Y₃Co₂Zn in P4/mmm, no. 123, (110) surface plane, film 9.4 angstroms in thickness by DFT-LDA => electron work function 2.90 eV
Hf₄ZrCo₅ in P4/mmm, no. 123, (110) surface plane, film 6.6 angstroms in thickness by PBEsol+DMFT => largest long-lived d-shell local moment in the paramagnetic state 0.298 Bohr magnetons, maximum equal-time d-shell moment 1.482 Bohr magnetons, mass enhancement m*/m 1.316
MgZn₂Se₂Te in Imm2, no. 44, (100) surface plane, film 6.2 angstroms in thickness by r²SCAN => E_vac − E_VBM 5.87 eV
chalcopyrite copper gallium disulfide in I4̄2d, no. 122, Cu-site Sb (Sb_Cu), 1 in every 8 substituted by GGA-PBEsol => substitution energy E_sub 3.04 eV